- GaN(0001) surface with 75% of the surface Ga sites terminated by OH and 25% by H₂O, band of the scissor of OH2 bonded to Ga (the lower in wavenumber of 2 such; 2 modes per cell), 1.0 nm² cell: PBEsol (remark: the slab has an unscreened polarization field) harmonic wavenumber (intensity-weighted mean) 1454 cm-1
- hydroxylated monoclinic HfO₂(1̄11) slab carrying 2.3 bridging and 2.3 terminal OH groups per square nanometer, band of the C-C stretch of CH3 bonded to C (mixed with the skeletal bend at Zn bonded to C and two O; one mode per cell) at the reacting site after the step O-H* + ZnEt2 → O-ZnEt* + C2H6, 1.3 nm² cell: r2SCAN+rVV10 (remark: such values missed their lab check in r2SCAN+rVV10; the product may have lower forms) harmonic wavenumber 993 cm-1, harmonic wavenumber with D in place of H 866 cm-1
- bare Si(001) slab with the (2×1) reconstruction, band of the As-H stretch of AsH2 bonded to Si (the lower in wavenumber of 2 such; one mode per cell) at the reacting site after the step AsH3(g) → AsH2* + H* (at the two atoms of one dimer (bare Si and bare Ge)), 2.4 nm² cell: PBEsol (remark: the product may have lower forms) harmonic wavenumber 2017 cm-1
- surface-hydroxylated α-Al₂O₃(0001) with bridge-bonded OH at an areal density of 15.3 nm⁻², band of the antisymmetric Si-H stretch of SiH3 bonded to O (2 modes per cell) at the reacting site after the step O-H* + SiH3(NSi2H6) → O-SiH3* + disilazane, 1.4 nm² cell: rev-vdW-DF2 (remark: such values missed their lab check in r2SCAN+rVV10; the product may have lower forms) harmonic wavenumber (intensity-weighted mean) 2107 cm-1
- HfZrO4 [Pc], N on O's site next to W on Hf's site, polar orthorhombic phase, Hf and Zr in alternate (001) planes, charge +1, at a 3-fold site of O, C1 symmetry, local vibrational mode: the only one, mainly a stretch of W-N: PBEsol at r2SCAN's lattice (remark: its lab check passed, but had no case like this) harmonic wavenumber 959 cm-1
- hydrogen-terminated Ge(001) 2×1 surface, band of the scissor of GeH2 bonded to two Ge (2 modes per cell) at the reacting site before the step H* + H* → H2(g) (with both atoms from the first of two neighbouring top atoms that aren't dimerised (GeH-H and GeH-H); each site atom also has an outer H), 2.6 nm² cell: r2SCAN+rVV10 harmonic wavenumber (intensity-weighted mean) 842 cm-1, harmonic wavenumber with D in place of H 599 cm-1
- gaseous HOF⁺, doublet, cation of: hypofluorous acid: ωB97X-D3(BJ) harmonic wavenumber (mode 1 of 3 in ascending order) 1285 cm-1, harmonic wavenumber (mode 2 of 3 in ascending order) 1436 cm-1, harmonic wavenumber (mode 3 of 3 in ascending order) 3251 cm-1
- α-cristobalite SiO₂(101) with a single-silanol density of 4.9 nm⁻², band of the Hf-Cl stretch of Cl bonded to Hf (2 modes per cell) at the reacting site after the step O-HfCl3* + H2S → O-HfCl2(SH)* + HCl (earlier: HfCl4 binds at O-H and loses Cl as HCl), 1.6 nm² cell: rev-vdW-DF2 (remark: such values missed their lab check in r2SCAN+rVV10; the product may have lower forms; less sure, as it couples to atoms that were held) harmonic wavenumber (intensity-weighted mean) 351 cm-1
- NH₂/NH-terminated amorphous Si₃N₄ (4.3 NH₂/nm², 4.3 NH/nm²), band of the symmetric N-H stretch of NH2 bonded to Si (3 modes per cell), 1.2 nm² cell: r2SCAN+rVV10 (remark: such values missed their lab check in r2SCAN+rVV10; one small patch, and a learned potential made the glass) harmonic wavenumber (intensity-weighted mean) 3483 cm-1, anharmonic wavenumber (Morse estimate) 3325 cm-1, harmonic wavenumber with D in place of H 2520 cm-1
- pristine Cu(111) slab, band of the wag of CH2 bonded to C and S (mixed with the rock of CH3 bonded to C; one mode per cell) at the reacting site after the step EtSH → SEt* + H* (EtSH dissociates at a bond to H), 0.9 nm² cell: PBEsol (remark: such values missed their lab check in r2SCAN+rVV10; the product may have lower forms) harmonic wavenumber 1188 cm-1
- InGaZnO4 [P2/m], Al on Zn's site next to interstitial O, Ga and Zn ordered in rows, charge -1, C1 symmetry, local vibrational mode: the highest of 5 found about its light atoms: PBEsol at r2SCAN's lattice (remark: its lab check passed, but had no case like this; further local modes may be missing) harmonic wavenumber (84-site cell, one k-point) 916 cm-1
- zinc-blende SiGe, (Fᵢ + Oᵢ) complex, an ordered alloy, charge -1, Cs symmetry, local vibrational mode: the 3rd highest of 7 found about its light atoms, mainly a stretch of Si-F: HSE06 at r2SCAN's lattice (remark: the defect has a further local mode, which wasn't calculated) harmonic wavenumber (64-site cell, one k-point) 464 cm-1
- hydroxylated (0001) face of wurtzite-phase ZnO with bridging OH at an areal density of 5.6 nm⁻², gain peak (mostly the O-H stretch of OH bonded to three Zn) in the infrared difference spectrum (after less before, reacting groups only, field normal to the surface, 20 cm-1 line width) of the step O-H* + SiMe3(NMe2) → O-SiMe3* + HNMe2, 1.1 nm² cell: r2SCAN+rVV10 (remark: such values missed their lab check in r2SCAN+rVV10; the slab has an unscreened polarization field; the product may have lower forms) harmonic wavenumber 3810 cm-1
- 2H-WS₂, Hᵢ center, 2H polytype, at the measured lattice, charge 0, Cs symmetry, local vibrational mode: the 3rd highest of 4, a bend or wag of H across its bond to S: r2SCAN harmonic wavenumber 570 cm-1
- cubic Cu2 O1 [Pn3̄m, no. 224], (N(O) + N(O)) complex, charge -1, D2d symmetry, local vibrational mode: the 2nd highest of 3, 2-fold degenerate: HSE06 at r2SCAN's lattice (remark: its lab check passed, but had no case like this) harmonic wavenumber 697 cm-1
- tetragonal Hf1 O4 Si1 [I4₁/amd, no. 141], (Hᵢ + Hᵢ) complex, charge -2, C2 symmetry, local vibrational mode: the 2nd highest of 4, shared by the defect's H and H: r2SCAN harmonic wavenumber 2023 cm-1, harmonic wavenumber (D in place of H at both of the defect's H) 1456 cm-1